Simulation summary

With r²SCAN molecular dynamics, we obtain for one impact of a neutral 75 eV Ar atom on bare silicon (100) with p(2×2) dimer buckling (incident along the normal, aimed at a point 0.1 Å from the highest Si atom, on a line that passes 0.10 Å from Si at the top and 1.82 Å from Si 1.4 Å below the top, slab at 0 K) (remark: one trajectory, not a mean) a final Ek(remaining atoms) at t = 456 fs of 6.59 eV, a ΔE_pot at end of run (456 fs) of 16.31 eV and an energy lost to the surrounding solid (modeled as damping) by the end of the simulation at 456 fs of 50.53 eV.